1. FrGaSeS [P-1, triclinic]: r2SCAN+rVV10 energy above the convex hull 0.0 meV/atom, theoretical density 5.11 g/cm³, formation energy E_f calculated with spin–orbit coupling (SOC) -1.180 eV/atom